DFT results

We ran DFT-r2SCAN on orthorhombic ZnNaAs (space group Pca2_1, no. 29) and found that its hole effective mass in the heaviest direction is 1.44 m_0, its separation ΔE between the top valence band and the next lower band at the hole band edge is 0.41 eV, its minimum CB to CB+1 separation ΔE_min around the CBM is 0.25 eV, its closest approach in energy of the top valence band to the next lower band around the VBM is 0.03 eV and its max(⟨me*⟩, ⟨mh*⟩) is 0.53 m_0.

When Ba2ZnTeO6 (space group R-3m) is calculated with DFT-r2SCAN, the hole effective mass in the heaviest direction is 3.04 m_0, the separation ΔE between the top valence band and the next lower band at the hole band edge is 0.36 eV, the minimum CB to CB+1 separation ΔE_min around the CBM is 1.72 eV, the closest approach in energy of the top valence band to the next lower band around the VBM is 0.00 eV, the energy of the lowest opposite-spin conduction state above the conduction band minimum is 0.00 eV and the energy separation between the VBM and the opposite-spin valence band edge is 0.00 eV.

When tetragonal Ca3BN3 (space group P4/mmm, no. 123) is calculated with a calculation of effective masses (r2SCAN on HSE06's structure, without spin-orbit coupling) (remark: or more), the hole effective mass in the heaviest direction is 50 m_0.

When monoclinic Se5S (space group P2/c, no. 13) is calculated with DFT-r2SCAN, the hole effective mass in the heaviest direction is 1.90 m_0, the separation ΔE between the top valence band and the next lower band at the hole band edge is 0.29 eV, the minimum CB to CB+1 separation ΔE_min around the CBM is 0.07 eV, the closest approach in energy of the top valence band to the next lower band around the VBM is 0.16 eV and the electron effective mass averaged in the layer plane from r2SCAN is 0.30 m_0.

When tetragonal cadmium diphosphide (CdP2) (space group I4_122, no. 98) is calculated with r2SCAN+rVV10, the hole effective mass in the heaviest direction is 0.74 m_0, the separation ΔE between the top valence band and the next lower band at the hole band edge is 0.98 eV, the minimum CB to CB+1 separation ΔE_min around the CBM is 1.73 eV, the closest approach in energy of the top valence band to the next lower band around the VBM is 0.65 eV, the energy of the lowest opposite-spin conduction state above the conduction band minimum is 0.00 eV and the energy separation between the VBM and the opposite-spin valence band edge is 0.00 eV.

We ran DFT-r2SCAN on romarchite (tin monoxide) and found that its hole effective mass in the heaviest direction is 2.24 m_0, its separation ΔE between the top valence band and the next lower band at the hole band edge is 3.00 eV, its minimum CB to CB+1 separation ΔE_min around the CBM is 0.00 eV, its closest approach in energy of the top valence band to the next lower band around the VBM is 3.00 eV, its r2SCAN-calculated electron mass m*e in the lightest direction of the layer plane is 0.22 m_0 and its in-plane electron effective mass anisotropy m*_max/m*_min (r2SCAN) is 1.0.

We ran DFT-r2SCAN on scheelite-type bismuth arsenate and found that its hole effective mass in the heaviest direction is 1.49 m_0, its separation ΔE between the top valence band and the next lower band at the hole band edge is 0.52 eV, its minimum CB to CB+1 separation ΔE_min around the CBM is 1.01 eV, its closest approach in energy of the top valence band to the next lower band around the VBM is 0.26 eV, its energy of the lowest opposite-spin conduction state above the conduction band minimum is 0.00 eV and its energy separation between the VBM and the opposite-spin valence band edge is 0.00 eV.

When cubic K3HTe (space group Pm-3m, no. 221) is calculated with DFT-r2SCAN, the hole effective mass in the heaviest direction is 1.51 m_0, the separation ΔE between the top valence band and the next lower band at the hole band edge is 0.00 eV, the minimum CB to CB+1 separation ΔE_min around the CBM is 0.00 eV, the closest approach in energy of the top valence band to the next lower band around the VBM is 0.00 eV and the Nv*K* (holes) is 6.1.

When Mg2SnS4 (space group I-4) is calculated with DFT-r2SCAN, the hole effective mass in the heaviest direction is 4.18 m_0, the separation ΔE between the top valence band and the next lower band at the hole band edge is 0.51 eV, the minimum vertical separation between the two lowest conduction bands near the CBM is 1.15 eV, the closest approach in energy of the top valence band to the next lower band around the VBM is 0.00 eV, the energy of the lowest opposite-spin conduction state above the conduction band minimum is 0.00 eV and the energy separation between the VBM and the opposite-spin valence band edge is 0.00 eV.

When monoclinic NbSe2Br2 (space group C2/m, no. 12) is calculated with DFT-r2SCAN, the hole effective mass in the heaviest direction is 5.03 m_0, the separation ΔE between the top valence band and the next lower band at the hole band edge is 1.10 eV, the minimum CB to CB+1 separation ΔE_min around the CBM is 0.77 eV, the closest approach in energy of the top valence band to the next lower band around the VBM is 0.84 eV and the r²SCAN mean in-plane hole mass is 2.81 m_0.

When orthorhombic Ga3AsP2 (space group Imm2, no. 44) is calculated with DFT-r2SCAN, the hole effective mass in the heaviest direction is 0.88 m_0, the separation ΔE between the top valence band and the next lower band at the hole band edge is 0.05 eV and the electron Fermi surface complexity factor is 7.1.

We ran DFT-r2SCAN on MgZnSi2O6 (space group Pbcn) and found that its hole effective mass in the heaviest direction is 14.77 m_0, its separation ΔE between the top valence band and the next lower band at the hole band edge is 0.02 eV, its minimum CB to CB+1 separation ΔE_min around the CBM is 1.46 eV, its closest approach in energy of the top valence band to the next lower band around the VBM is 0.00 eV, its energy of the lowest opposite-spin conduction state above the conduction band minimum is 0.00 eV and its energy separation between the VBM and the opposite-spin valence band edge is 0.00 eV.

When tetragonal ZnSr2O2Br2 (space group I4/mmm, no. 139) is calculated with r2SCAN+rVV10 (remark: or more), the hole effective mass in the heaviest direction is 50 m_0.

When orthorhombic Mg2LaI7 (space group Cmcm, no. 63) is calculated with a calculation of effective masses (r2SCAN on HSE06+D3's structure, without spin-orbit coupling), the hole effective mass in the heaviest direction is 3.56 m_0, the separation ΔE between the top valence band and the next lower band at the hole band edge is 0.23 eV, the minimum CB to CB+1 separation ΔE_min around the CBM is 0.00 eV, the closest approach in energy of the top valence band to the next lower band around the VBM is 0.05 eV, the energy of the lowest opposite-spin conduction state above the conduction band minimum is 0.00 eV and the energy separation between the VBM and the opposite-spin valence band edge is 0.00 eV.

We ran r2SCAN+rVV10 on monoclinic niobium dioxide chloride (NbO2Cl) (space group P2_1/m, no. 11) and found that its hole effective mass in the heaviest direction is 5.40 m_0, its separation ΔE between the top valence band and the next lower band at the hole band edge is 0.00 eV, its minimum CB to CB+1 separation ΔE_min around the CBM is 0.16 eV, its closest approach in energy of the top valence band to the next lower band around the VBM is 0.00 eV and its mean in-plane effective mass of electrons me* is 0.55 m_0.

We ran DFT-r2SCAN on tetragonal Mn2K2SbP (space group P4mm, no. 99) (remark: or more) and found that its hole effective mass in the heaviest direction is 50 m_0.